{"formula": "B6P5As", "sg": "Cm", "case": "neutral Va_P (site 1 of 5), 24-atom supercell, elemental reference states", "xc": "rev-vdW-DF2", "remark": "doubtful: it includes the strain energy of another functional's geometry", "formation energy [eV]": 5.0}
{"formula": "Ge2Bi2Se5", "sg": "P-3m1", "case": "2D sheet, 2-layer", "xc": "rSCAN", "electron affinity [eV]": 4.8}
{"formula": "Ru4RhAl5 (101)", "sg": "P4/m", "case": "thickness t = 10.8 Å", "xc": "SevenNet-l3i5 (machine-learned potential)", "surface energy [J/m2]": 2.5}
{"formula": "SrLaAgSe3", "sg": "Cmcm", "xc": "DFT (r2SCAN)", "lattice constant a [Å]": 4.295, "lattice constant b [Å]": 13.91, "lattice constant c [Å]": 11.17}
{"formula": "Rb2LiRhH6", "sg": "P-3m1", "xc": "DFT (LDA)", "remark": "without LO-TO splitting", "highest zone-center phonon [cm-1]": 1862}
{"formula": "In6PAs5", "sg": "R3", "case": "neutral As_P, 48-atom supercell, elemental reference states", "xc": "hybrid DFT (HSE06)", "remark": "doubtful: it includes the strain energy of another functional's geometry", "formation energy [eV]": -0.1}
{"formula": "Y3Au4Si4", "sg": "Immm", "case": "neutral Au_Si (3-fold site), 33-atom supercell, elemental reference states", "xc": "PET-OMat-S (machine-learned potential)", "formation energy [eV]": 0.8}
{"formula": "Sc6Ag5Sn", "case": "(001) surface slab, ~7 Å thick ({110} of the parent cubic lattice), outermost Ag replaced by Cd", "xc": "hybrid DFT (HSE06)", "density of states within about 0.2 eV of the Fermi level [states/eV per atom]": 0.764}
{"formula": "Sr6Te3S2Se", "sg": "C2", "xc": "hybrid DFT (HSE06)", "calculated band gap [eV]": 2.6}
{"formula": "BaMg5Pt2 (010)", "sg": "Immm", "case": "thickness t = 12.2 Å", "xc": "HISS", "work function [eV]": 3.1}
{"formula": "Ag4Bi3SbO4S4", "sg": "I4mm", "xc": "SevenNet-l3i5+D3(BJ) (machine-learned potential)", "volume [Å³/atom]": 17}
{"formula": "TaWAs2", "sg": "Amm2", "xc": "hybrid DFT (HSE06)", "remark": "doubtful: it includes the strain energy of another functional's geometry", "formation energy [eV/atom]": -0.2}